Computed values

| compound | symmetry | system | method | result | observed |
|---|---|---|---|---|---|
| Mo-Ni compound MoNi5 | Cmmm | at a pressure of 4 GPa | DFT-r2SCAN | lowest zone-centre optic mode frequency (negative when imaginary) 173.2 1/cm | - |
| 1T-zirconium ditelluride | P-3m1 | uniaxially strained by +3% along [1-100] | DFT (LDA) | lowest zone-centre optic mode frequency (negative when imaginary) 103.2 1/cm | - |
| Cd3Hg3Se2Te4 | Cm | uniaxially strained by +2.4% along [010] | DFT-r2SCAN | lowest zone-centre optic mode frequency (negative when imaginary) 18.53 1/cm | - |
| lead metaniobate (PbNb2O6) | C2/m | - | DFT-PBEsol | lowest zone-centre optic mode frequency (negative when imaginary) 54.56 1/cm; ⟨ε∞⟩ 5.253; directionally averaged long-wavelength refractive index 2.292 | PbNb2O6 (changbaiite (trigonal), R3m): refractive index = 2.476 (at 589 nm, in the basal plane) |